Calculated properties

When a neutral antimony self-interstitial (Sb(i)) in rocksalt lanthanum antimonide (32-atom cell, La-rich) is calculated with PET-OMat-S (machine-learned potential), the formation energy is 4.75 eV.
We ran DFT (r2SCAN) on a vanadium atom occupying a tungsten lattice site (next to 1 Ge and 9 Si) in GeSi5W3 in Fmm2 (1 in 9) and found that its lattice constant a is 4.556 Å, its lattice constant b is 13.66 Å, its lattice constant c is 7.863 Å, its mean distance from the doped site to its 10 nearest neighbours is 2.594 Å and its change in volume per atom is -0.620 %.
We ran PET-OMat-S (machine-learned potential) on Fe3Mn (010) in C2/m (4.8 Å film) and found that its surface energy is 2.61 J/m².
We ran mBJ on ordered YScAl0.5In0.5N3 in C2 and found that its computed band gap is 2.03 eV.
When a neutral missing oxygen atom (v(O)) in silicon dioxide in P3121 (27-atom cell) is calculated with HSE06@PBE, the computed widest gap near the Fermi level is 7.110 eV and the computed gap between filled and empty levels is 7.110 eV. As measured, undoped SiO2 (quartz, P3121) has a band gap of 9.0 eV (approximate).
We ran DFT (r2SCAN) on a lead atom occupying an aluminum lattice site (Pb(Al)) (site 3 of 3) in ordered Ga0.5Al1.5BN3 in Cm (1 in 9) and found that its net spin moment of the cell is 1 μB and its largest spin moment on one atom is 0.222 μB.
We ran DFT (r2SCAN) on Al3As2P (100) in I-4m2 (9.9 Å film) (remark: doubtful: it includes the strain energy of another functional's geometry) and found that its surface energy is 0.93 J/m².
We ran PW91 on the (001) surface of WGe2 in I4/mmm (8.2 Å film) and found that its work function is 4.57 eV.
We ran TPSS on a silver atom occupying a vanadium lattice site (Ag(V)) in B2 MnV (1 in 16) (remark: doubtful: it includes the strain energy of another functional's geometry) and found that its substitution energy is 3.29 eV.
When a nanosheet of manganese phosphorus trisulfide is calculated with BLYP (remark: not the ground state), the net magnetic moment is 0.92 μB per atom.
We ran WC on a (10-10)-oriented film of elemental silver (about 7 Å thick, with In for the outermost Ag) and found that its work function is 4.34 eV.
We ran PW91 on a lithium atom occupying a nickel lattice site (Li(Ni)) (next to 4 Mn and 8 Ni) in FeMnNi5Pt in P4/mmm (20% Li) and found that its density of states within about 0.4 eV of the Fermi level is 0.750 states/eV per atom, its spin polarisation near the Fermi level is -22.22 %, its net spin moment of the cell is 8.87 μB and its largest spin moment on one atom is 3.315 μB.
We ran PET-OMAD-S (machine-learned potential) on C2TaZr (110) in P4/mmm (9.2 Å film) and found that its surface energy is 1.69 J/m².
We ran DFT (PBE) on a calcium atom occupying an yttrium lattice site (Ca(Y)) in Ru2Si2Y in I4/mmm (1 in 5) and found that its density of states within about 0.4 eV of the Fermi level is 0.484 states/eV per atom.
When ordered Ga0.6Al0.4P (11-20) in R3m (5.8 Å film) is calculated with revPBE (remark: doubtful: it includes the strain energy of another functional's geometry), the surface energy is 0.81 J/m².
We ran DFT (PBEsol) on the (110) surface of RuFe2Ni in P4/mmm (4.2 Å film) (remark: doubtful: it includes the strain energy of another functional's geometry) and found that its surface energy is 2.65 J/m².
When a neutral molybdenum-on-tellurium antisite defect (Mo(Te)) in MoSe2TaTe2 in P-6m2 (24-atom cell, from the pure elements) is calculated with MACE-MPA-0 (machine-learned potential) (remark: doubtful: it includes the strain energy of another functional's geometry), the formation energy is 2.80 eV.
When L21 Fe2MnSi (110) (7.8 Å film) is calculated with DFT (PBEsol) (remark: doubtful), the surface energy is 2.69 J/m².
When S substituting for N in BN in I-4m2 (under -2% of biaxial strain in the (001) plane, 1 in 16) is calculated with PBE+D3, the computed widest gap near the Fermi level is 3.479 eV and the computed gap between filled and empty levels is 0.000 eV. Measurements on undoped BN (phase not stated) find a band gap of 6.4 eV (300 K, indirect).
When FeNi (11-20) in P-6m2 (4.9 Å film) is calculated with DFT (r2SCAN), the work function is 4.23 eV.
We ran r2SCAN+D3(BJ) on Ga2AlP3 in Imm2 and found that its computed smallest direct gap is 2.283 eV.
When AgCaNiP2 (100) in I-4m2 (8.1 Å film) is calculated with DFT (PBEsol), the work function is 3.48 eV.
When zincblende gallium(III) phosphide in F-43m is calculated with PET-MAD-S 1.6 (machine-learned potential), the shear modulus (Hill average) is 49.69 GPa, the Young's modulus (Hill average) is 123.0 GPa, the elastic constant C11 is 123.2 GPa, the elastic constant C12 is 55.53 GPa, the elastic constant C44 is 64.31 GPa and the Poisson's ratio (Hill average) is 0.237. As measured, it has a shear modulus of 56.5 GPa, a Young's modulus of 140 GPa, a C11 of 142 GPa (293 K), a C12 of 62.5 GPa (cubic, single crystal), a C44 of 71.43 GPa and a Poisson's ratio of 0.31 (single crystal).
We ran DFT-LDA on neutral nitrogen at an interstitial site (N(i)) in zirconium disilicide in Fddd (36-atom cell) and found that its density of states within about 0.4 eV of the Fermi level is 0.327 states/eV per atom.
When Cu4Zn (110) in I4/m (12.3 Å film) is calculated with RPBE (remark: doubtful: it includes the strain energy of another functional's geometry), the surface energy is 1.33 J/m².
We ran vdW-DF on the (010) surface of InGa2P2As in Cm (4.0 Å film) (remark: doubtful: it includes the strain energy of another functional's geometry) and found that its surface energy is 0.53 J/m².
We ran DFT (r2SCAN) on ordered In0.25Ga0.5Al0.25Sb in Pmm2 and found that its lattice constant a is 4.416 Å, its lattice constant b is 4.420 Å and its lattice constant c is 12.50 Å.
We ran DFT-LDA on a neutral missing zinc atom (v(Zn)) (site 2 of 3) in ordered Mg0.5Zn0.5O in P3m1 (36-atom cell) (remark: doubtful: the moment doesn't fit the electron count, so bands are partly filled on this k-mesh) and found that its net spin moment of the cell is 1.754 μB and its largest spin moment on one atom is 0.355 μB.
When a neutral missing molybdenum atom (v(Mo)) (site 1 of 2) in C3MoSi2 in P3m1 (48-atom cell) is calculated with DFT-LDA, the density of states within about 0.4 eV of the Fermi level is 0.239 states/eV per atom.
When a neutral tungsten self-interstitial (W(i)) in epsilon-Fe2N-type tungsten semicarbide (27-atom cell) is calculated with DFT (r2SCAN), the largest shift of a host atom is 1.537 Å.
When an aluminum atom occupying a silicon lattice site (Al(Si)) in ordered Ge1.5Si1.5N4 in R3 (1 in 6) is calculated with DFT (PBE) (remark: doubtful), the net spin moment of the cell is 0.232 μB and the largest spin moment on one atom is 0.085 μB.
We ran LAK on AlB2-type tantalum diboride and found that its density of states within about 0.4 eV of the Fermi level is 0.300 states/eV per atom.